Simulation summary

Q: What does RPBE give for Ni on Al's site in Al3Ti [I4/mmm] (the 4d Al site, D022 structure) (remark: not checked against measurements)?
A: The defect formation energy relative to the lowest-energy Ni site at the Al-rich limit where a native defect becomes spontaneous is 1.40 eV, the defect formation energy relative to the lowest-energy Ni site at the Ti-rich limit where a native defect becomes spontaneous is 0.00 eV and the relative formation energy of Ni (most stable site = 0) at chemical potentials midway between the two limits is 0.20 eV.

Task: estimate the HSE06 result for a Zr-site vacancy in zircon (ZrSiO4) (charge +1, spin 1/2, about C1 symmetry, nucleus: Zr with 8 O at 2.00 to 2.38 Å, 2.38 Å from the atom with the most spin) (remark: the state is in doubt; the isotropic part is numerically unsure by about 3 MHz; the isotropic part lacks core polarization).
Answer: smallest-magnitude principal value of the ⁹¹Zr hyperfine tensor 6.75 MHz, zirconium-91 principal hyperfine coupling (intermediate in magnitude) 7.12 MHz and largest-magnitude principal value of the ⁹¹Zr hyperfine tensor 7.88 MHz

Task: estimate the PBEsol ΔSCF on r2SCAN+rVV10 geometries result for a C atom (in a molecule with no bond to the surface; bonded to H and 2 C; one of 4 alike) of intact adsorbed benzotriazole on amorphous SiO2 surface at a coverage of 4.1 Si-CH3 groups per nm² (coverage 0.69 × 10¹⁴ cm⁻²) (remark: not checked against measurements; one small patch, and a learned potential made the glass).
Answer: core-level C 1s binding-energy shift (relative to C bonded to H and 2 C in gaseous benzotriazole, 1.38 and 1.41 Å from its heavy neighbours) -1.37 eV

Q: What does RPBE//rev-vdW-DF2 give for the reaction SiCH3* + H* → CH4* + Si* on Ni-terminated δ-Ni2Si(100) (axes b < a < c) (remark: not checked against measurements; the surface itself rearranges)?
A: The reaction energy relative to isolated adsorbed species, without coadsorbate interactions is 0.03 eV.

Task: estimate the LAK on r2SCAN geometries result for an O atom (bonded to 1 In, 1 Ga and 2 Zn at 1.89 to 2.25 Å) in amorphous phase of In-Ga-Zn-O with 2:1:3 cation stoichiometry (undefected host, quenched structure no. 1) (remark: such values missed their lab check; a learned potential made the glass).
Answer: ¹⁷O quadrupolar coupling constant C_Q 3.27 MHz

Task: estimate the rev-vdW-DF2//r2SCAN+rVV10 result for the reaction Si-H* + Mo(NMe2)4 → Si-Mo(NMe2)3* + HNMe2 (Mo(NMe2)4 = tetrakis(dimethylamido)molybdenum) on Si(100)-(2×1):H with one H per dimer atom (in-plane cell area 1.18 nm²) (remark: r2SCAN+rVV10 missed its lab check on barriers; a higher saddle may lie on the way).
Answer: apparent barrier (transition state vs. separated reactants) 0.00 eV

Q: What does scalar-relativistic Hartree-Fock give for a neutral Sb atom interacting with a neutral I atom in vacuum (lowest-lying state found, classical elastic scattering, repulsive part of the interaction, vs. relative kinetic energy) (remark: not checked against measurements)?
A: The σ_m at 100 eV is 6.09 Å², the σ_m at 300 eV is 3.83 Å², the σ_m at 1000 eV is 2.17 Å² and the σ_m at 3000 eV is 1.15 Å².

Task: estimate the HISS result for an O vacancy in amorphous In-Ga-Zn oxide (In:Ga:Zn = 3:2:1) (mean over sites) (remark: a learned potential made the glass; leaves out levels buried in the valence band, so may be too shallow; some of its traps are shallow in r2SCAN, and may ionise in a larger cell).
Answer: filled Kohn-Sham defect level relative to the conduction band minimum, charge 0 -1.56 eV

Task: estimate the HSE06 (relaxed in HSE06) result for one excess H2O in molecular or dissociated (2 OH) form in a-InGaZnO4 with its density lowered to 5.24 g/cm³ (Fermi level at the conduction band minimum, against water vapour) (remark: a learned potential made the glass; not checked against measurements, and a related check on crystals missed; without dispersion).
Answer: standard deviation over sites beside voids of the formation energy (charge 0, as two hydroxyls) 0.22 eV and standard deviation over sites beside voids of the formation energy (charge 0, as a whole molecule) 0.24 eV

Task: estimate the PBEsol+SOC + Landauer transport result for Cu at the Σ3(111)[1-10] coherent twin boundary in fcc Ir (substitutional (Ir replaced), solute loading 3.12 atoms per nm²) (remark: the same calculation in r2SCAN missed its lab check on pure metals' clean boundaries; may not be converged).
Answer: added area-specific resistance vs. the undoped boundary 0.211 fΩ m², areal resistance 0.349 fΩ m², ⟨R⟩, average electron reflection probability 38.7 % and conductance per area from the Landauer formula 1.110 ×10¹⁵ S/m²

Task: estimate the optB88-vdW//rev-vdW-DF2 result for the elementary step CH2CHCHC* + * → CHCHCHC* + H* on Mo3Si(110) with Si termination (remark: not checked against measurements).
Answer: reaction energy relative to isolated adsorbed species, without coadsorbate interactions 0.29 eV

Task: estimate the rev-vdW-DF2 result for the elementary step NH2* → NH* + H* on NH-precovered Mo(110) (7.1 NH/nm²) (slab cell with a surface area of 1.12 nm²) (remark: this method missed its lab check on clean surfaces' barriers; the layer rearranges into a higher form than its reference, and a lower one may exist; the layer has a lower arrangement that the search missed; the barrier may be too high, as the path starts above the reactants' lowest state; the layer rearranges into a lower form than its reference; the search may have missed a lower arrangement of the layer).
Answer: E_TS − E(separately adsorbed products) 1.16 eV

Q: What does CCSD(T)//ωB97X-D3(BJ) give for gaseous GaH3 (name: gallium trihydride)?
A: The IP_vert is 11.32 eV.

Q: What does B2GP-PLYP-D3(BJ)//ωB97X-D3(BJ) give for the gas-phase ion-pair dissociation e⁻ + AsF2Br → AsFBr⁺ + F⁻ + e⁻ (remark: not checked against measurements)?
A: The reaction threshold energy from thermochemistry at 0 K is 9.93 eV.

Task: estimate the r2SCAN+SOC + Boltzmann transport with a constant relaxation time result for the hafnium osmium silicide HfOsSi [P-62m] (r2SCAN lattice parameters and atomic positions) (remark: the same calculation in r2SCAN missed its lab check on Hall coefficients for a constant mean free path; a component's sign depends on the scattering that is assumed; so anisotropic that a polycrystal's value can lie far from the mean).
Answer: ordinary R_H at 295 K (H ∥ a, low-field limit, negative if electron-like) -0.458 ×10⁻¹⁰ m³/C, weak-field ordinary Hall constant at 295 K for a c-axis field (positive if hole-like) -14.9 ×10⁻¹⁰ m³/C and directionally averaged low-field Hall coefficient R_0 at T = 295 K -5.29 ×10⁻¹⁰ m³/C

Q: What does r2SCAN+rVV10 give for a surface N atom (bonded to 2 Si; 0.2 Å below the surface's top heavy atom; one of 9 alike) of pristine (0001) facet of β-phase Si3N4 (remark: the surface is metastable, as it has a lower form)?
A: The N-Si bond length (min) is 1.60 Å and the largest bonded N–Si distance is 1.68 Å.